PET-OMat-S (machine-learned potential) predicts that Pb$_{6}$S$_{5}$Se [C2/m, no. 12] ((100) in-plane biaxial strain of +3%) has a strain-induced change in total energy of 13.11 meV atom⁻¹ and a half-trace of the in-plane stress tensor (compression negative) of 2.485 GPa.
PET-MAD-S 1.6 (machine-learned potential) gives GeSiN2O [Cm] (+0.5% uniaxial strain along [100]) a strain-induced change in total energy of 0.174 meV atom⁻¹ and a σ (uniaxial, tension positive) of 0.875 GPa.